Q: What does vdW-DF2 give for tBuCOOH adsorbed on TiN(111), with a full layer of O in the places of the next N (coverage 1.08 per nm², reacted: split into C5H9O2 (on Ti) and H (on O), 1 O-H bond opened) (remark: not checked against measurements; an idealized termination; other products may be lower)?
A: The reactive adsorption energy E_ads vs. gas-phase adsorbate (more negative = stronger binding) is -1.80 eV.

Q: What does r²SCAN give for a Zn atom (bonded to 4 O; to 5 O without the defect; 2.27 Å from the defect) at an O vacancy (charge 0; the missing O was bonded to 2 In, 1 Ga and 1 Zn; nearest metals Ga at 1.6 Å, In at 1.8 Å, Zn at 2.3 Å, In at 2.7 Å and In at 3.5 Å) in a-InGaZnO (In:Ga:Zn = 5:1:6) (remark: such values missed their lab check; a learned potential made the glass)?
A: The C_Q(⁶⁷Zn) is 42.1 MHz and the quadrupolar asymmetry parameter ηQ is 0.73.

Task: estimate the RPBE//rev-vdW-DF2 result for AlH2(CH3)* → AlH2* + CH3* on Al/Co-terminated CoAl(110) (remark: no saddle, as the path falls straight to the products).
Answer: E_max(proposed path) − E(adsorbed reactant) 1.35 eV and E_max of the proposed path vs. gas-phase reactant -1.75 eV

Q: What does HSE give for chromium-doped wurtzite AlN (8.33% of cation sites) (relaxed lattice parameters and positions (zero stress), one Al44Cr4N48 SQS, no configurational averaging) (remark: this method missed its lab check)?
A: The calculated VBM–CBM gap (counting any defect levels) is 2.23 eV.

Q: What does B2GP-PLYP-D3(BJ)//ωB97X-D3(BJ) give for gaseous SO2F (name: fluorodioxosulfur)?
A: The adiabatic electron affinity EA_ad is 3.83 eV.

Q: What does HSE06 on r2SCAN geometries give for an added Mo atom in a-Si2N2O (q = 0, average of the lowest-energy sites of the cells) (remark: not checked against measurements; a learned potential made the glass; the guest binds to a flaw of the glass in some cells; the glass settled further in some cells)?
A: The solution energy referenced to the isolated Mo atom is -2.69 eV.

Q: What does harmonic transition-state theory on rev-vdW-DF2 give for the reaction CH2OH* → CH2* + OH* on Mo(321) (remark: this method missed its lab check on barriers)?
A: The log10 kf(200 °C) in s⁻¹ is 10.5, the log10 kf(300 °C) in s⁻¹ is 10.9, the log10 kf(400 °C) in s⁻¹ is 11.2 and the lg(k_rev/s⁻¹) at 300 °C, site-normalised, unit coverages is -5.7.

Q: What does r2SCAN + Boltzmann transport give for fcc Rh(111) under a thin melt-quenched Si3N4 layer (layer of 48 atoms per nm², mean of 2 samples, 100 Å² surface cell) (remark: this method missed its lab check; a learned potential made the layer)?
A: The diffuse scattering fraction 1 - p (0 for specular scattering) is 0.859 and the (ρ − ρ_bulk)·d per surface of a thick film is 4.45 μΩ cm nm.

Q: What does r2SCAN+rVV10 give for Sb substitutional at the Se site of freestanding single-layer 1T-PtSe2 (remark: a lower bound, as the guest's own compounds aren't counted; not checked against measurements)?
A: The neutral defect formation energy under Pt-rich conditions, with μ_Sb referenced to solid Sb is 0.58 eV and the neutral defect formation energy under Se-rich conditions, with μ_Sb referenced to solid Sb is 1.11 eV.

Q: What does DD-r2SCAN give for a zirconium atom occupying a silicon lattice site (ZrSi) in quartz (silica) (P3221) (μ_tot(q = 0) = 0 μB, μ_tot(q = -1) = 1 μB) (remark: the same atoms are lower as another defect; from an extrapolated curve; such barriers missed their lab check, and real ones can be far lower)?
A: The classical activation energy for electron capture at charge 0, from the CC diagram is 0.04 eV and the non-radiative electron-capture barrier by Marcus theory, starting from charge state 0 is 0.03 eV.

Task: estimate the HSE06 on r2SCAN+rVV10 geometries result for monoclinic (P21/c) HfO2 where Nb occupies 6.25% of the cation sites and N occupies 3.12% of the anion sites (relaxed lattice parameters and positions (zero stress), one Hf30Nb2O62N2 SQS, no configurational averaging) (remark: not checked against measurements).
Answer: total energy difference with respect to the polar Pca2_1 polymorph -77.5 meV per formula unit

Q: What does r2SCAN+rVV10 give for wurtzite-structure AlN containing 8.33 at.% calcium and 8.33 at.% titanium relative to total cations (film orientation (0001), -1% biaxial strain, Al40Ca4Ti4N48 simulation cell, one quasi-random structure)?
A: The mean Born effective charge of nitrogen at right angles to the c axis is -2.62 e and the mean transverse (Born) effective charge Z*T of N for displacement and polarization along c is -2.79 e.

Q: What does RPBE on rescaled rev-vdW-DF2 geometries give for tin incorporated at one lattice site of the silicon plane that terminates the (112) surface of tetragonal MoSi2 (remark: the same calculation in rev-vdW-DF2 missed its lab check on pure metals)?
A: The energy change on replacing one silicon atom with tin (source: solid α-tin, sink: solid silicon) is -0.39 eV and the seg. energy (ref. like site at depth 4.4 Å, negative favors this site) is -2.35 eV.

Q: What does r²SCAN give for BaRhIn2 (Cmcm) (r2SCAN-optimized geometry with lattice parameters a < c < b)?
A: The ballistic-limit conductance per cross-sectional area, current crossing the (111) plane is 0.403 ×10¹⁵ S/m².

Task: estimate the r²SCAN result for a freestanding NW (wire axis ∥ [100], D = 1.21 nm) of nickel disilicide (NiSi2) (Fm-3m) (48 atoms per unit cell, composition Ni16Si32, T = 300 K, transport along the wire axis, projected onto atomic spheres) (remark: very sensitive to the Fermi level).
Answer: fraction of the ballistic conductance carried by undercoordinated atoms 67.0 %

Q: What does B2GP-PLYP-D3(BJ)//ωB97X-D3(BJ) give for the gas-phase dissociative ionization e⁻ + ZnMe(dmp) → Zn(dmp) + CH3⁺ + 2 e⁻ (dmp: 3-dimethylaminopropyl) (remark: not checked against measurements)?
A: The reaction threshold energy from thermochemistry at 0 K is 12.89 eV.

Task: estimate the HSE06 (partly with r2SCAN force constants) + T-matrix and Boltzmann transport result for Ni on Al's site in wurtzite AlN (P63mc) (neutral, 3 unpaired electrons, 1e20 defects/cm³, 300 K, relaxation-time approximation) (remark: the same calculation in r2SCAN missed its lab check; leaves out scattering by the defect's spin or reorientation).
Answer: phonon frequency at 50% cumulative lattice thermal conductivity 3.4 THz and phonon mean free path at 50% cumulative thermal conductivity 520 nm

Q: What does LC-ωPBE give for an As dangling bond (backed by one As, one Ga and one In) near the interface of Al2O3 on As-terminated In0.5Ga0.5As(001) (1.4 Å into the In0.5Ga0.5As from interface 2, the lower As-terminated (001) face of In0.5Ga0.5As against Al2O3, total charge 0, reaction: among the atoms of As• + HF, a step that breaks As-H and forms As-H) (remark: one path at one site in one model; a more direct path may be much lower; the dangling bond's spin starts on another atom; more than one step, with one saddle converged; not checked against measurements)?
A: The ΔETS vs. DB⁰ + HF(g) is 1.22 eV.

Q: What does B3LYP-D4/C-PCM give for the second intermediate in the aqueous cleavage of the Si-C bond of SiF3-CH3 (a cluster model of a low-k organosilicate) by HF2⁻ (2 further explicit waters, etchant at 1 mol/L, associative path; at this point: adduct)?
A: The length of the Si–C bond to the leaving group is 1.910 Å.

Q: What does r²SCAN give for a Zn atom (bonded to 4 O; 3.04 Å from the defect) at an O vacancy holding two H (charge +2; as one H on metal and a hydroxyl; the missing O was bonded to 3 In; nearest metals In at 2.0 Å, In at 2.1 Å, In at 2.3 Å, Zn at 3.1 Å and In at 3.2 Å) in a-InGaZnO4 (remark: such values missed their lab check; a learned potential made the glass)?
A: The C_Q(⁶⁷Zn) is 27.7 MHz and the quadrupolar asymmetry parameter ηQ is 0.62.

Q: What does PBEsol ΔSCF on r2SCAN+rVV10 geometries give for a Hf atom (bonded to 4 O, and to 2 O of the surface) of intact adsorbed Hf(OMe)4 on hydroxylated monoclinic HfO2(-111), with 2.3 terminal OH and 2.3 bridging OH per nm² (coverage 0.76 per nm²) (remark: not checked against measurements; a bond of the surface opens; less sure for a transition metal in a compound)?
A: The core-level Hf 4f7/2 binding-energy shift (relative to Hf bonded to 4 O in gaseous Hf(OMe)4) is -0.15 eV.

Task: estimate the RPBE at r2SCAN's lattice result for Mg on Si's site next to O on N's site in beta-Si3N4 (P63/m) (charge -1, Cs symmetry, atom: the defect's O, with 2 Si and 1 Mg as neighbours).
Answer: Einstein frequency along the stiffest axis (all other atoms fixed) 775 cm^-1

Q: What does DD-PBE0 on HSE06 geometries give for a vacant oxygen site next to hydrogen in an interstitial position (Va_{O}–H_{i}) in zircon-type hafnium silicate (charge -2, spin 1/2, about C1 symmetry, nucleus: O with 1 Si at 1.62 Å and 2 Hf at 2.09 to 2.27 Å, 2.27 Å from the atom with the most spin)?
A: The a_iso(¹⁷O) is -6.53 MHz, the anisotropic part b of the ¹⁷O hyperfine interaction (A∥ = a_iso + 2b) is -3.87 MHz, the ¹⁷O NQCC is -3.26 MHz and the Voronoi spin population of the atom is 0.038 electrons.

Q: What does scalar-relativistic CCSD(T) give for the Sc + Nb system (two neutral atoms in free space) (spin-polarized (unrestricted), lowest state found) (remark: unlike r2SCAN's)?
A: The excess of α over β electrons at an interatomic distance of 0.4 Å is 2, the excess of α over β electrons at an interatomic distance of 0.45 Å is 0.00, the excess of α over β electrons at an interatomic distance of 1.2 Å is 2, the excess of α over β electrons at an interatomic distance of 1.3 Å is 2, the excess of α over β electrons at an interatomic distance of 1.4 Å is 2 and the excess of α over β electrons at an interatomic distance of 1.5 Å is 2.